Calculated properties

tetragonal ordered Hf0.5Zr0.5GeAs in P4mm by r2SCAN meta-GGA -> a 3.672 Å, c-axis length 8.320 Å
trigonal intermetallic Rh2Cu in P-3m1 by r2SCAN meta-GGA -> a 2.665 Å, c-axis length 6.407 Å
rhombohedral V3C2 (vanadium carbide) in R-3c by r2SCAN meta-GGA -> a 5.061 Å, c-axis length 13.75 Å
hexagonal ScRh3B4 (scandium rhodium boride) in P6_3/m, substitutional Mg on the Sc site, 1/4 substitution by r2SCAN meta-GGA -> a 7.681 Å, c-axis length 3.279 Å, ⟨dNN⟩ (dopant site, 20-fold coordination) 2.809 Å, relative change in volume per atom -0.527 %